crystal	space group	method	remark	enthalpy of formation [eV per atom]
barium indium silicide Ba$_{2}$InSi$_{3}$	Cm, no. 8	PET-OMat-S (machine-learned potential)	-	-0.28
titanium carbide Ti$_{4}$C$_{3}$	C2/m, no. 12	rVV10	doubtful: it includes the strain energy of another functional's geometry	-0.72
InGe$_{2}$Te$_{3}$	P-3m1, no. 164	PET-MAD-S 1.6 (machine-learned potential)	-	-0.14
barium rhodium tantalum oxide Ba$_{2}$RhTaO$_{6}$	Fm-3m, no. 225	DFT-r2SCAN	-	-2.77
yttrium palladium germanide Y$_{2}$PdGe	Amm2, no. 38	AM05	doubtful: it includes the strain energy of another functional's geometry	-0.89
intermetallic ZrAl$_{2}$Ga	P4/mmm, no. 123	PET-OMAD-S (machine-learned potential)	-	-0.50
Al$_{5}$P$_{4}$As	Imm2, no. 44	DFT-PBEsol	-	-0.55
SrMgZn2	R3m	DFT-HSE06	doubtful: it includes the strain energy of another functional's geometry	-0.12
vanadium molybdenum aluminum carbide V$_{3}$Mo$_{3}$Al$_{2}$C$_{4}$	P-3m1, no. 164	SOGGA	-	-0.33
sodium gold oxide Na$_{3}$AuO	Pm-3m, no. 221	DFT-PBEsol	-	-0.76
CsCuClI	Cmcm, no. 63	DFT-r2SCAN	-	-1.30
PbNbP$_{2}$O$_{8}$	C2/m, no. 12	DFT-HSE06	-	-2.24
Ru2Pd4NiPtGe4	I-42m	DFT-HSE06	-	-0.42
Fr2Cs2CuBr3	Cmmm	BLYP+SOC	-	-1.36
intermetallic Co$_{4}$FeNi$_{3}$	Im-3m, no. 229	DFT-HSE06	-	-0.11
copper yttrium gallium sulfide Cu$_{2}$YGaS$_{4}$	I-4, no. 82	DFT-PBEsol	-	-0.91
intermetallic Zn$_{2}$PdNi	P4/mmm, no. 123	vdW-DF2	-	-0.30
Cu$_{2}$B$_{2}$Te$_{3}$S	C2, no. 5	DFT-PBEsol	-	0.04
MoTaS2Se2	P-6m2	PET-OMat-S (machine-learned potential)	doubtful: it includes the strain energy of another functional's geometry	-0.86
A15 Ta$_{3}$Pt	-	MS0	-	-0.49
In4TeSeS2	Cm, monoclinic	SCAN	doubtful: it includes the strain energy of another functional's geometry	-0.58
In3B2As5	Imm2	DFT-PBEsol	-	0.07
ScHfIr2	Cmmm	DFT-HSE06	doubtful: it includes the strain energy of another functional's geometry	-1.15
intermetallic IrLiIn$_{2}$	Fm-3m, no. 225	PET-MAD-S 1.6 (machine-learned potential)	-	-0.41
potassium yttrium indium iodide KYIn$_{2}$I$_{6}$	R3, no. 146	BEEF-vdW	-	-1.29
scandium carbide Sc$_{3}$C$_{2}$	P-3m1, no. 164	DFT-HSE06	-	-0.61
Li$_{2}$AcBSe$_{3}$S	Cm, no. 8	r²SCAN+D3(BJ)-ATM+SOC	-	-1.42
Al$_{3}$InPAsSb$_{2}$	Cm, no. 8	DFT-PBEsol	-	-0.22
La$_{6}$Sb$_{2}$Se$_{3}$S	C2, no. 5	DFT (LDA)	doubtful: it includes the strain energy of another functional's geometry	-1.78
InAsS$_{4}$	I-4, no. 82	DFT-HSE06	doubtful: it includes the strain energy of another functional's geometry	-0.29
AgTlGeCl6	P312	DFT-PBEsol	-	-0.79
MoHfWO6	No. 1	optPBE-vdW	not the ground state	-2.21